At the PBEsol level, monoclinic HfZr<sub>2</sub>PtS<sub>8</sub> (space group No. 12) shows a bulk modulus of 42 GPa.
According to PBEsol, tetragonal Ni<sub>2</sub>CuGa (space group No. 123) ([110], [001] shear strain component = +4.5%) has a lowest optical phonon at the zone centre (negative if imaginary) of 159.0 cm⁻¹.